Computed values

We ran GGA-PBEsol on B diffusion along the coincidence interface of Mo(110) with Si-terminated 3C-SiC(111) (domain-matched at 6:5 surface unit cells, 19.5° twist, SiC carrying strains of 2.3% and 0.2%) (remark: the same calculation in r2SCAN missed its lab check; an idealized interface; some host atoms leave their sites in the lowest form) and found that its Em of interstitial B along [-111] is 1.10 eV and its Em of interstitial B along [1-12] is 2.02 eV.